First-principles data

Task: estimate the harmonic transition-state theory on optB88-vdW//rev-vdW-DF2 result for the reaction Mo(CH2CHCH2)Cp(CO)2* + O* → Mo(CH2CCH2)Cp(CO)2* + OH* on Mo(321) (remark: the same calculation in rev-vdW-DF2 missed its lab check on barriers; an adsorbate's ring lies on the surface, and has nearly left its metal; the barrier may be far too high, as the path may not begin at the reactant's lowest pose; only an estimate, as no saddle converged).
Answer: log10 of the forward rate constant in s⁻¹ at 200 °C, per site at unit coverages -3.6, log10 of the forward rate constant in s⁻¹ at 300 °C, per site at unit coverages -0.5 and log10 of the forward rate constant in s⁻¹ at 400 °C, per site at unit coverages 1.7

Task: estimate the GGA-PBEsol result for the band of the Si-O stretch of OH bonded to Si (mixed with the bend of OH bonded to Si; motion of the slab's own bonds; the higher in wavenumber of 2 such; one mode per cell) at the reacting site before the step O-H* + Ir(MeCp)(chd) → O-Ir(chd)* + MeCpH (chd = 1,3-cyclohexadiene) on (101)-oriented alpha-cristobalite SiO2 with 4.9 Q3 Si-OH surface sites per nm² (A_cell = 1.6 nm²) (remark: such values missed their lab check in r2SCAN+rVV10).
Answer: harmonic wavenumber 951 cm^-1

Task: estimate the rev-vdW-DF2 result for the band of the Hf-Cl stretch of Cl bonded to Hf (mixed with the antisymmetric Hf-O stretch of OH bonded to two Hf; 2 modes per cell) at the reacting site before the step O-HfCl3* + H2O → O-HfCl2(OH)* + HCl (earlier: HfCl4 binds at O-H and loses Cl as HCl) on amorphous HfO2 with 6.7 OH per nm² (1.2 nm² cell) (remark: one small patch, and a learned potential made the glass).
Answer: d_avg of the bonds involved in the stretching mode 2.358 Å

Task: estimate the rev-vdW-DF2 result for the band of the C-C stretch of CH3 bonded to C (mixed with the rock of CH3 bonded to C; skeletal bend at C bonded to three C and N; the highest in wavenumber of 3 such; 4 modes per cell) at the reacting site after the step N-H* + Mo(NtBu)2(NMe2)2 → N-Mo(NtBu)2(NMe2)* + HNMe2 on (0001)-oriented β-Si3N4 with 6.0 NH2 and 6.0 NH surface species per nm² (A_cell = 1.5 nm²) (remark: such values missed their lab check in r2SCAN+rVV10; the product may have lower forms).
Answer: intensity-weighted centroid of the harmonic frequencies 1192 cm^-1

Task: estimate the HSE06 on r²SCAN geometries result for an In atom (bonded to 6 O; 3.81 Å from the defect) at an O vacancy with one H 4.0 Å away (charge -1; as H on metal; the missing O was bonded to 2 In and 2 Zn; the metals nearest to the vacant site are Ga at 1.6 Å, In at 1.6 Å, Zn at 2.1 Å, Ga at 3.2 Å and Zn at 3.4 Å) in amorphous In-Ga-Zn-O (In:Ga:Zn = 3:1:1) (remark: such values missed their lab check, which had only other elements; a learned potential made the glass; it may ionize in a larger cell; metals trap two of the electrons, and in HSE06 such forms are almost never as stable as charge +1).
Answer: ¹¹⁵In nuclear quadrupole coupling constant (C_Q) 171 MHz

Task: estimate the DD-PBE0 on HSE06 geometries result for the Y_Al-Zn_Al complex in corundum (alumina) (+1 charge state, S = 1, near-C1 symmetry).
Answer: net spin magnetization summed over all Al sites -0.04 electrons, net spin magnetization summed over all O sites 2.02 electrons, net spin magnetization summed over all Y sites 0.01 electrons and net spin magnetization summed over all Zn sites 0.01 electrons

Task: estimate the PBEsol ΔSCF on r²SCAN geometries result for the Zr_Y-H_i complex in bixbyite yttrium oxide (charge 0, on the Y site with 6 O at 2.28 Å, atom: O with 1 Zr at 2.15 Å and 3 Y at 2.30 to 2.39 Å, 2.1 Å from the defect) (remark: such values missed their lab check).
Answer: O 1s core-level shift relative to the perfect crystal 0.29 eV

Q: What does r²SCAN ΔSCF give for Mg on In's site next to P on In's site in zinc-blende InP (F-43m) (charge -1, atom: Mg with 4 P at 2.49 to 2.59 Å, part of the defect) (remark: such values missed their lab check, which had only other elements; one k-point can split like atoms by about 0.3 eV; the frozen core may make Mg's shifts 10 to 20% too large)?
A: The Mg 2p BE shift referenced to the magnesium-on-indium defect with charge -1 is 0.27 eV, the Mg 2p initial-state CLS vs. Mg_In (q = -1) is 0.29 eV and the Mg 2p XPS shift due to final-state effects (referenced to magnesium substituting for indium in the -1 charge state) is -0.02 eV.

Task: estimate the r²SCAN result for cubic gallium arsenide (GaAs) (F-43m, No. 216) (pure shear stress on the (111) plane in the [1-10] direction).
Answer: strain normal to the shear plane at 1.4% shear strain 0.0 %, strain normal to the shear plane at 3.5% shear strain 0.0 %, strain normal to the shear plane at 7% shear strain 0.1 %, strain normal to the shear plane at 10.5% shear strain 0.2 %, strain normal to the shear plane at 14% shear strain 0.3 % and strain normal to the shear plane at 17.5% shear strain 0.4 %

Task: estimate the B3LYP-D4/C-PCM result for the second transition state in the aqueous cleavage of the Si-Ge bond of Si(OH)2-Ge on an edge of a ten-atom cage cut from silicon and capped with H, as on a (100) face, with Si elsewhere (a cluster model of SiGe) by OH⁻ (3 further explicit waters, etchant at 1 mol/L, associative path; at this point: Si-Ge breaks).
Answer: Si(central)–Ge(leaving) bond length 3.004 Å and imag. freq. (abs. value) 57 cm^-1

Q: What does r²SCAN+rVV10 give for a ferroelectric o-phase (Pca21) Hf0.5Zr0.5O2 (111) layer between two grounded Ru (0001) contacts (6 cation planes thick, ordered alloy, hcp Ru strained to fit the film, abrupt single-domain model, polarization counted from cubic fluorite, with Sr in place of all the outermost cations and 1 O removed for each outermost cation at its top interface, polarized away from the top interface, polarity named as it started, planes counted from the interface that the polarization points away from) (remark: not checked against measurements; the film didn't stay uniform, so its phase and any polarization are only the starting ones)?
A: The average atoms-in-molecules (AIM) charge per cation in cation layer 1 is 1.50 e, the average atoms-in-molecules (AIM) charge per cation in cation layer 2 is 2.64 e, the average atoms-in-molecules (AIM) charge per cation in cation layer 3 is 2.67 e, the average atoms-in-molecules (AIM) charge per cation in cation layer 4 is 2.67 e, the average atoms-in-molecules (AIM) charge per cation in cation layer 5 is 2.67 e and the average atoms-in-molecules (AIM) charge per cation in cation layer 6 is 2.53 e.

Task: estimate the PBEsol on r²SCAN geometries result for osmium diffusion via vacancies in cubic zirconium carbide (ZrC) (Fm-3m, No. 225) (substitutional on the C site, paired with V_C) (remark: not checked against measurements).
Answer: E_b(solute–vacancy), with E_b > 0 for attraction 0.67 eV

Task: estimate the r²SCAN result for polar orthorhombic ZrO2 (space group 29) with cation-site Er at 6.25% and compensating O vacancies on 1.56% of the O sublattice (Zr30Er2O63 SQS (one configuration), (111) film strained biaxially by 0%, collective polarization reversal, o-t-o path) (remark: the same calculation in r2SCAN+rVV10 missed its lab check; real films switch at far lower fields).
Answer: ideal coercive field from the steepest point of the switching energy profile, forward 7.6 MV/cm and backward-switching intrinsic E_c, from the steepest gradient of the energy–polarization path 6.0 MV/cm

Q: What does transition-state theory on rev-vdW-DF2 with r²SCAN+rVV10's prefactor give for an individual Zn adatom on the (2×1) reconstruction of Si(100) with all dimer atoms singly H-terminated (remark: the same calculation in r2SCAN+rVV10 missed its lab check on barriers; only a scale, as the barrier is under 3 kT)?
A: The k_hop per path along the easiest direction (T = 25 °C) is 9.3e+11 s⁻¹, the k_hop per path along the easiest direction (T = 100 °C) is 1.5e+12 s⁻¹, the k_hop per path along the easiest direction (T = 250 °C) is 2.5e+12 s⁻¹ and the k_hop per path along the easiest direction (T = 400 °C) is 3.4e+12 s⁻¹.

Task: estimate the HSE06 on r²SCAN+rVV10 geometries result for wurtzite Al0.67Sc0.33N with Zn on 8.33% of the cation sites and O on 8.33% of the anion sites (σ = 0, Al28Sc16Zn4N44O4 SQS (one configuration), homogeneous P reversal, wurtzite → h-BN-like → inverted wurtzite).
Answer: calculated E_g (at the transition state) 2.9 eV

Task: estimate the r²SCAN result for LiF (Fm-3m) (in shear on (110) along [1-10], other stresses relaxed).
Answer: ρv² of the slowest elastic wave under 7% shear strain 37.9 GPa and ρv² of the slowest elastic wave under 10.5% shear strain 29.5 GPa

Q: What does harmonic transition-state theory on rev-vdW-DF2 give for the reaction Ni(CO)4* → Ni(CO)3* + CO* on Al/Ni-terminated NiAl(110) precovered with 4.3 CO per nm² (0.94 nm² cell) (remark: this method missed its lab check on clean surfaces' barriers; any barrier to entering the layer is left out; may be too fast, as any rise to the separated fragments isn't counted)?
A: The log10 of the reactive sticking probability at 300 °C, assuming no blocking by the layer is 0.0.

Q: What does r²SCAN with semicore states give for a Zn atom (bonded to 4 O at 1.96 to 2.03 Å) in amorphous phase of InGaZnO4 (3 K/ps quench) (defect-free, melt-quenched sample 6) (remark: such values missed their lab check; a learned potential made the glass)?
A: The zinc-67 quadrupolar coupling C_Q is 8.1 MHz.

Q: What does r²SCAN+rVV10 give for O3 on the bare niobium (110) surface (coverage 0.81 per nm², reacted: split into 3 × O (on Nb), 2 O-O bonds opened)?
A: The E_ads,nl (nonlocal dispersion part of the adsorption energy) is -0.22 eV.

Q: What does HSE06//r²SCAN+rVV10 give for the removal of one surface atom as CCl(g) on initially bare diamond(100), with symmetric dimers (2×1), after adsorbing 1.0 HCl per nm² (1.01 nm² cell) (remark: not checked against measurements; an upper bound; r2SCAN+rVV10's magnetism here may be an artefact)?
A: The energy cost of removal at the easiest site found, with any ligands abstracted from the surface is 8.74 eV.

Q: What does HSE06 give for C on N's site next to Zr on Al's site in wurtzite AlN (P63mc) (in its lowest form at each charge) (remark: not checked against measurements)?
A: The ΔV_rel (q = -1, E_F = E_V) is 13.2 Å3, the defect relaxation volume in charge state -1 at E_F = E_CBM is 6.2 Å3, the sensitivity of the defect formation energy to biaxial tensile strain in the (001) plane, charge state -1, electron chemical potential at the VBM is -482 meV/%, the minimum ∂E_form/∂ε over orientations, uniaxial tension along [100] with lateral relaxation, charge state -1, Fermi level at E_v is -196 meV/% and the max. dE_f/dε over orientations (uniaxial stress ∥ [100], tensile ε > 0, q = -1, E_F = E_VBM) is -158 meV/%.

Q: What does RPBE + transition-state theory with r²SCAN vibrations give for the W surface vacancy of Si-terminated WSi2(112) in the C11b structure (surface atoms repositioned to the most stable arrangement identified in the cell of the ideal termination) (remark: the same calculation in r2SCAN missed its lab check on pure metals' adatoms; its lowest form is Si vacancy plus W vacancy plus Si adatom; a lower path may exist; may depend on the cell's size; this form of the face wouldn't be stable in equilibrium; may not be converged with the cell's size; an unusually large prefactor, for which the harmonic approximation is untested)?
A: The common logarithm of the surface mass-transport product δD (cm³/s) across [11-1] in stoichiometric material at 100 °C is -74.4, the common logarithm of the surface mass-transport product δD (cm³/s) across [11-1] in stoichiometric material at 300 °C is -50.5 and the common logarithm of the surface mass-transport product δD (cm³/s) across [11-1] in stoichiometric material at 400 °C is -43.9.

Q: What does LAK on r²SCAN geometries give for an In atom (with a share of the trapped electrons; neighbours O at 2.06, 2.12, 2.18 and 2.38 Å; nearest metal In at 2.71 Å; 3.91 Å from the defect) at interstitial H (charge -1; as a hydroxyl; nearest metals In at 2.4 Å, Ga at 2.6 Å, In at 2.6 Å, In at 2.7 Å and In at 2.8 Å) in a-In-Ga-O (cation ratio In:Ga = 3:1) (remark: such values missed their lab check, which had only other elements; a learned potential made the glass; it may ionize in a larger cell; metals trap two of the electrons, and in HSE06 such forms are almost never as stable as charge +1)?
A: The ¹¹⁵In nuclear quadrupole coupling constant (C_Q) is -274 MHz and the quadrupolar asymmetry parameter η_Q is 0.34.

Task: estimate the HSE06 result for the Nb_Zr-Va_O complex in monoclinic zirconia (charge +2, spin 1/2, on the O site with 3 Zr at a mean 2.09 Å, about C1 symmetry, nucleus: O with 1 Nb at 2.12 Å and 3 Zr at 2.16 to 2.30 Å, 2.12 Å from the atom with the most spin).
Answer: principal component of A(¹⁷O) with the smallest absolute value -5.50 MHz, principal component of A(¹⁷O) with the second-largest magnitude -6.29 MHz, principal component of A(¹⁷O) with the largest absolute value -18.8 MHz and core contribution to the ¹⁷O Fermi contact term 2.14 MHz